We ran r2SCAN on LiSr4Si4N8F in P4nc (at 600 K) and found that its lattice contribution to the thermal conductivity is 3.2 W/(m·K), its isotopically pure κ_ph is 3.2 W/(m·K), its lattice thermal conductivity at a crystallite size of 100 nm is 2.6 W/(m·K), its phonon thermal diffusivity D_ph is 1.2 mm²/s, its ρc_v is 2.77 MJ/(m³ K) and its mode-heat-capacity-weighted average anharmonic linewidth as a percentage of frequency is 5.2. When Ag5MgSbO6 in P-31c (T = 600 K) is calculated with r2SCAN, the lattice contribution to the thermal conductivity is 1.3 W/(m·K), the isotopically pure κ_ph is 1.3 W/(m·K), the lattice thermal conductivity at a crystallite size of 100 nm is 1.2 W/(m·K), the phonon thermal diffusivity D_ph is 0.44 mm²/s, the ρc_v is 2.95 MJ/(m³ K) and the mode-heat-capacity-weighted average anharmonic linewidth as a percentage of frequency is 7.5. We ran r2SCAN on CaSi2O5 in P-1 (T = 300 K) and found that its lattice thermal conductivity along the a axis is 4.8 W/(m·K), its phonon thermal conductivity along b is 8.8 W/(m·K) and its LTC along the c-axis is 6.7 W/(m·K). When calcium iron oxide (Ca5FeO6) in C2/m (T = 300 K) is calculated with r2SCAN+U, the lattice thermal conductivity along the a axis is 7.0 W/(m·K), the phonon thermal conductivity along b is 6.0 W/(m·K) and the LTC along the c-axis is 6.7 W/(m·K). When GaCrGeO6 in P42nm (at 300 K) is calculated with r2SCAN+U, the lattice contribution to the thermal conductivity is 11 W/(m·K), the isotopically pure κ_ph is 11 W/(m·K), the lattice thermal conductivity at a crystallite size of 100 nm is 7.6 W/(m·K), the phonon thermal diffusivity D_ph is 3.5 mm²/s, the ρc_v is 3.14 MJ/(m³ K) and the mode-heat-capacity-weighted average anharmonic linewidth as a percentage of frequency is 2.1. We ran r2SCAN+U on BiFe(BO3)2 in R-3 (at 600 K) and found that its lattice contribution to the thermal conductivity is 2.7 W/(m·K), its isotopically pure κ_ph is 2.7 W/(m·K), its lattice thermal conductivity at a crystallite size of 100 nm is 2.3 W/(m·K), its phonon thermal diffusivity D_ph is 0.83 mm²/s, its ρc_v is 3.27 MJ/(m³ K) and its mode-heat-capacity-weighted average anharmonic linewidth as a percentage of frequency is 5.2. We ran r2SCAN+U on magnesium manganese fluoride (MgMnF6) in R-3 (T = 600 K) and found that its lattice thermal conductivity along the a axis is 3.6 W/(m·K), its phonon thermal conductivity along b is 3.6 W/(m·K) and its LTC along the c-axis is 4.7 W/(m·K). We ran r2SCAN on CuGaGeS4 in I-4 (at 600 K) and found that its lattice contribution to the thermal conductivity is 4.8 W/(m·K), its isotopically pure κ_ph is 4.9 W/(m·K), its lattice thermal conductivity at a crystallite size of 100 nm is 2.8 W/(m·K), its phonon thermal diffusivity D_ph is 2.4 mm²/s, its ρc_v is 1.99 MJ/(m³ K) and its mode-heat-capacity-weighted average anharmonic linewidth as a percentage of frequency is 3.1.